Calculated properties

PET-OMAD-S+D3(BJ) (machine-learned potential) predicts that trigonal ordered In<sub>0.75</sub>Ga<sub>0.25</sub>Te<sub>0.5</sub>Se<sub>0.5</sub> [P3m1, no. 156] (+3% biaxial (0001) strain at constant perpendicular cell length) has a strain energy per atom of 13.75 meV per atom and an average in-plane stress (tensile positive) of 2.375 GPa.
MACE-MPA-0 (machine-learned potential) gives tetragonal GaLa<sub>2</sub>O<sub>6</sub>Ru [P4/mmm, no. 123] a volume per atom of 12.3 A^3/atom.
AM05 predicts that monoclinic AlBiS<sub>3</sub> [P2<sub>1</sub>/m, no. 11] (remark: doubtful: it includes the strain energy of another functional's geometry) has a formation energy per atom of -0.69 eV atom⁻¹.
PBEsol predicts that trigonal CaO<sub>3</sub>Zn<sub>2</sub> [P3m1, no. 156] has a computed energy gap of 0.88 eV.
rev-vdW-DF2 gives monoclinic MoSe<sub>4</sub>SnTe<sub>4</sub>W<sub>2</sub> [Cm, no. 8] (biaxial ε<sub>∥</sub> = +1%, (100) plane) a d<sub>max</sub> from Mo to its first coordination shell of 3.016 Å and an out-of-plane strain ε<sub>⊥</sub> for the (100) orientation of -0.729 %.
HSE06@PBE predicts that tetragonal ordered KTa<sub>0.5</sub>Nb<sub>0.5</sub>O<sub>3</sub> [P4mm, no. 99] has a computed energy gap of 3.47 eV. In the lab, KTa0.5Nb0.5O3 (alloy) shows a band gap of 3.6 eV.
r2SCAN gives NbNH [Pmn21] a formation energy per atom of -0.61 eV atom⁻¹.
LDA predicts that Ti2SiGe [P-6m2] (-1% biaxial strain in the (11-20) plane) has a computed energy gap of 0.00 eV.